Calculated properties

r2SCAN run on TiHfNi (Fmmm), on the lattice of TiTaNi finished: average nearest-neighbour interatomic distance = 2.538 Å, mean Hf-site bond distance (CN = 15) = 2.954 Å